Experimentally, Zr0.5Nb0.5C (alloy, Fm-3m) has a Young's modulus of 451 GPa (before irradiation). According to r2SCAN, NbZrC2 (space group P4/mmm, no. 123) has a shear modulus of 193 GPa and a Young's modulus of 466 GPa. At the r2SCAN level, Mo4Ge3Si (space group R3) shows a shear modulus of 118 GPa and a Young's modulus of 297 GPa. According to PBEsol, Be4CuSc (space group Cmmm, no. 65) has a shear modulus of 88 GPa and a Young's modulus of 211 GPa. At the r²SCAN+rVV10 level, YOI (space group P4/nmm, no. 129) shows a shear modulus of 26 GPa and a Young's modulus of 62 GPa. According to r2SCAN, LaSiO (space group Cmcm) has a shear modulus of 40 GPa and a Young's modulus of 102 GPa. According to r²SCAN+rVV10, YSb (space group F-43m) has a shear modulus of 4 GPa and a Young's modulus of 12 GPa. According to r2SCAN, RbSr2BiO5 (space group Immm) has a shear modulus of 45 GPa and a Young's modulus of 115 GPa. According to r2SCAN, Fe2HfSi (space group Fm-3m) has a shear modulus of 137 GPa and a Young's modulus of 343 GPa. According to r²SCAN+rVV10, GaNaGeAs2 (space group R3m, no. 160) has a shear modulus of 30 GPa and a Young's modulus of 74 GPa. At the r2SCAN level, Be3CoSc2 (space group R-3m, no. 166) shows a shear modulus of 63 GPa and a Young's modulus of 158 GPa. According to r2SCAN, Ni4LiO5 (space group C2/m, no. 12) has a shear modulus of 97 GPa and a Young's modulus of 248 GPa. According to r²SCAN+rVV10, Ta3N4 (space group I4/mmm) has a shear modulus of 202 GPa and a Young's modulus of 503 GPa. According to r2SCAN, Y2Mo3O12 (space group C2/c) has a shear modulus of 34 GPa and a Young's modulus of 90 GPa. According to r2SCAN, Sc2Cu3YS6 (space group P31m, no. 157) has a shear modulus of 39 GPa and a Young's modulus of 103 GPa. At the r2SCAN level, InSb2 (space group P-3m1, no. 164) shows a shear modulus of 20 GPa and a Young's modulus of 53 GPa. At the r²SCAN+U level, Nb2Ni4O9 (space group P3c1, no. 158) shows a shear modulus of 79 GPa and a Young's modulus of 208 GPa.